First-principles data

TlCu2InCl6 (R-3, rhombohedral), at 1 gigapascals
functional: DFT-r2SCAN
average volume per atom: 26 Å³/atom

Y2B2O4SeS (Cm, monoclinic)
functional: r2SCAN+D3(BJ)
average volume per atom: 19 Å³/atom

HfPdAgSn (F-43m, cubic)
functional: HISS
average volume per atom: 18 Å³/atom

Sc2ZnSnO6 (R3, rhombohedral), uniaxially strained by -2% along [0001]
functional: rigid-ion Morse (force field)
average volume per atom: 11 Å³/atom